DFT results

first transition state in the aqueous cleavage of the Si-N bond of Si(OSiH3)2(OH)-NHSiH3 (a cluster model of silicon oxynitride) by HF2⁻, 3 further explicit waters, etchant at 1 mol/L, associative path; at this point: Si-F forms | ωB97M-V/SMD//B3LYP-D4 | Si-N Wiberg bond order (bond to the leaving group) 0.67 | intrinsic atomic orbital charge on the central Si 1.86 e | intrinsic atomic orbital charge on the leaving N -1.11 e | Si-F Wiberg bond order (forming bond) 0.17
*MoO₂I₂ → *MoOI₂ + *O on Mo₅Si₃(110) (Si-terminated) | rev-vdW-DF2 (remark: this method missed its lab check; it probably has a faster way to split) | activation barrier from the adsorbed reactant 0.31 eV | energy of the transition state relative to the gas-phase reactant -3.13 eV
the gas-phase ion-pair formation e⁻ + Ga(EtCp)Me2 → GaMe2⁺ + EtCp⁻ + e⁻ | B2GP-PLYP-D3(BJ)//ωB97X-D3(BJ) (remark: not checked against measurements) | thermochemical threshold energy at 0 K 7.18 eV
the reaction MoOCl4* → MoOCl3* + Cl* on Mo(110) precovered with 14.3 Zn per nm², 1.12 nm² cell | RPBE//rev-vdW-DF2 (remark: DFT didn't follow the whole path) | activation barrier from the adsorbed reactant 0.52 eV | energy of the transition state relative to the gas-phase reactant -0.49 eV
the gas-phase dissociation SiClI3 → SiI3 + Cl | ωB97M-V//ωB97X-D3(BJ) (remark: not checked against measurements) | bond dissociation energy at 0 K 4.36 eV
stack of two identically oriented SnS₂ monolayers in the AbC BcA arrangement, bottom-up stacking notation, uppercase anions | optB86b-vdW (remark: not checked against measurements) | interlayer shear mode of rigid layers 16.7 cm-1 | interlayer breathing mode of rigid layers 31.9 cm-1
AlAs (aluminum arsenide) in F4̄3m, full screw dislocation, Burgers vector 1/2⟨110⟩, line along ⟨110⟩, core structure: glide set, reconstructed with a double period, dipole array with cores 20 Å apart | DFT (r2SCAN) (remark: not checked against measurements) | shortest Al-As bond (at the core) 2.40 Å | longest Al-As bond (at the core) 2.60 Å | As-As bond length (at the core) 2.60 Å | Al-Al bond length (at the core) 2.74 Å
interstitial O₂ molecule in amorphous In-Ga-Zn oxide (In:Ga:Zn = 3:2:1), site: beside a void, species at charge 0: triplet O₂, metal bonds: Zn at 2.36 Å for one O and none for the other, Fermi level: CBM, reference: O₂ gas | hybrid DFT (HSE06) (remark: a learned potential made the glass; not checked against measurements, and a related check on crystals missed; without dispersion; one site in one model) | formation energy (charge 0) 1.31 eV | formation energy (charge -1) 0.73 eV | formation energy (charge -2) 0.23 eV
gaseous InH(NMe2)2, name: bis(dimethylamido)hydridoindium | binary-encounter-Bethe (BEB) theory on Hartree-Fock orbitals with an ωB97M-V threshold (remark: not checked against measurements) | peak total electron-impact ionization cross section 20.1 Å² | electron energy at the peak of the ionization cross section 76 eV
amorphous SiO₂ with 4.1 OH/nm², reaction O-H* + MoO2Cl2 → O-MoO2Cl* + HCl at a full inhibitor layer of benzotriazole (bound by benzotriazole + OH* → C6H4N3* + H2O; 2.1 per nm²), less one molecule per cell,, lateral cell area 1.45 nm², under 10 Pa of gas | transition-state theory on ωB97M-V//r2SCAN+rVV10 (remark: not checked against measurements; one patch of a glass that a learned potential made; the reference layer relaxed to a lower form; the slab has a lower form; with estimated vibrations) | Arrhenius activation energy of the reaction from the adsorbed state (400 °C) 1.30 eV | log10 of the rate constant of the reaction from the adsorbed state in s⁻¹ (400 °C) 3.5 | log10 of the reverse rate constant in s⁻¹ (400 °C) 9.1 | Arrhenius activation energy of desorption of the gaseous product (400 °C) 0.31 eV | log10 of the rate constant of desorption of the gaseous product in s⁻¹ (400 °C) 12.9 | log10 of the reaction probability per collision (400 °C) -7.0
amorphous Ta2O5 with 4.7 OH per nm², reaction C5H13O2Si* + H* → C3H8 + C2H6O2Si* at a full inhibitor layer of trimethoxy(propyl)silane (bound by Si(nPr)(OMe)3 + H* → SiC5H13O2* + CH4O; 1.6 per nm²), 1.27 nm² cell | transition-state theory on rev-vdW-DF2//r2SCAN+rVV10 (remark: r2SCAN+rVV10 missed its lab check on layers' densities and losses; one patch of a glass that a learned potential made; the loss may only thin the layer; the slab has a lower form; with estimated vibrations) | log10 of the net rate per site in s⁻¹, ignoring competing reactions (150 °C) -6.6 | log10 of the net rate per site in s⁻¹, ignoring competing reactions (250 °C) -2.8 | log10 of the net rate per site in s⁻¹, ignoring competing reactions (350 °C) -0.3 | log10 of the net rate per site in s⁻¹, ignoring competing reactions (450 °C) 1.6
the reaction H2O* + O* → 2 OH* on Co/Si-terminated CoSi(100) | harmonic transition-state theory on RPBE//rev-vdW-DF2 | log10 of the backward rate constant in s⁻¹ (300 °C, per site at unit coverages) 7.1
amorphous In-Zn-O with In:Zn = 1:1, O atom (bonded to 2 In and 2 Zn; 3.55 Å from the defect) at an O vacancy (charge 0; the missing O was bonded to 4 In; nearest metals In at 1.9 Å, In at 2.1 Å, In at 2.2 Å, In at 2.4 Å and Zn at 3.5 Å) | DFT (r2SCAN) (remark: such values missed their lab check; a learned potential made the glass; it may ionize in a larger cell) | quadrupole coupling C_Q of ¹⁷O -4.08 MHz | field-gradient asymmetry η 0.70
one H substituting for O in amorphous Ga₂O₃, charge state -1, H bonded to Ga (1.52 Å), closest O 2.40 Å away from H | DFT (r2SCAN) (remark: a learned potential made the glass; this method's wavenumbers just missed their lab check) | highest harmonic wavenumber of H 2093 cm-1 | Bader charge of H -0.38 e
Nb₂N (niobium nitride) in P3̄1m, Cu at the Nb position | DFT (r2SCAN) (remark: not checked against measurements) | solution energy (against bulk Cu and bulk Nb) 2.63 eV
gas-phase dissociative ionization e⁻ + SiBr(OMe)2 → SiBr(OMe)⁺ + OCH3 + 2 e⁻ | B2GP-PLYP-D3(BJ)//ωB97X-D3(BJ) (remark: not checked against measurements) | thermochemical threshold energy at 0 K 11.78 eV
substitutional Te on the Se site in freestanding GaSe monolayer | hybrid DFT (HSE06) (remark: such sites, shapes and spins missed their lab check) | net spin moment (charge -1) 1 μB | distance from the Te atom to its nearest neighbour, Ga (charge -1) 2.63 Å | Bader charge of the Te atom (charge -1) -0.53 e
tetragonal (P42/nmc) Hf0.5Zr0.5O2 with Se on 3.12% of the anion sites, stress-free, one quasi-random Hf16Zr16O62Se2 cell | r2SCAN+rVV10 (remark: not checked against measurements; the tetragonal cell is distorted, and is tetragonal only on average) | Hill bulk modulus 193 GPa | Hill shear modulus 64 GPa
carbon–arsenic neutral-atom pair in isolation, lowest electronic state found, relative to the separated-atom limit | scalar-relativistic Hartree-Fock (remark: not checked against measurements) | interaction energy (0.125 Å apart) 9444.3 eV | interaction energy (0.15 Å apart) 6806.0 eV | interaction energy (0.2 Å apart) 3870.5 eV | interaction energy (0.25 Å apart) 2432.6 eV | interaction energy (0.3 Å apart) 1653.4 eV | interaction energy (0.35 Å apart) 1167.0 eV
Al-doped zinc-blende Ga₀.₇₅Sc₀.₂₅N (50% of cations replaced), stress-free, Al₂₄Sc₁₂Ga₁₂N₄₈ SQS supercell, one configuration | r2SCAN+rVV10 | volume per cation site 23.09 Å³
5-layer stack of WSe2 in AbA BcB CbC AcA CaC stacking, bottom-up stacking notation, uppercase anions | r2SCAN+rVV10 (remark: not checked against measurements) | valence band maximum relative to the vacuum above (at Γ) -5.034 eV | share of the valence band maximum on layer 1 from the bottom 6 % | share of the valence band maximum on layer 2 from the bottom 32 % | share of the valence band maximum on layer 3 from the bottom 40 % | share of the valence band maximum on layer 4 from the bottom 19 % | share of the valence band maximum on layer 5 from the bottom 3 %
hydrogen-free silicon oxycarbide glass with 9 atomic percent carbon (simulated as Si₄₂C₁₀O₆₄), reaction Si-O + HF → Si-F + H-O of one molecule with one Si-O bond, scission of a representative 1.61 Å bond, with 4 O around the attacked silicon and 2 Si subtending 122° at the leaving oxygen | r2SCAN+rVV10 (remark: this method missed its lab check on reaction energies; the glass is a bond-switching model; the attacked bond doesn't fully break) | free energy of reaction (each gas at 1 bar, 25 °C) 0.58 eV | free energy of reaction (each gas at 1 bar, 400 °C) 1.14 eV | free energy of reaction (each gas at 1 bar, 900 °C) 1.85 eV
the reaction cyclo[CH(SiI3)CHCHCHCH]* → (Cp)* + SiI3* on Si-terminated TiSi(210) (axes b < c < a) | r2SCAN+rVV10//rev-vdW-DF2 (remark: not checked against measurements; an adsorbate has partly split) | reaction energy (each species adsorbed separately) -1.15 eV
H interstitial near the amorphous Al₂O₃/amorphous InGaZn₄O₇ interface, amorphous InGaZn₄O₇ layer, 2.1 Å away from interface 2, bonded to 1 oxygen atom(s) when the charge is +1 and 1 when it is -1 | TASK (remark: one site in one model; one charge is only metastable; the glass itself may hold the carrier; includes a wider rearrangement of the stack; the H stays a proton, with its electrons on the stack's own atoms; not converged with the cell's size; its depth differs with its charge; the same calculation in HSE06 missed its lab check) | transition level above valence band of amorphous InGaZn4O7 (+1/-1) 2.28 eV